Sn2Sb2Te5 (P-3m1), gap: HSE06, wavelength: 589, thickness: 500 by an independent-particle absorption spectrum (r²SCAN+rVV10, shifted to HSE06's gap) => calculated absorption onset relative to the band gap 0.10 eV, difference in optical absorption threshold between polarizations 0.06 eV, α(589 nm) 117.36 per μm, theoretical maximum solar cell efficiency for a film 500 nm thick 11.6 %, index of refraction at 589 nm 3.84, birefringence value (Δn) at λ = 589 nm 0.440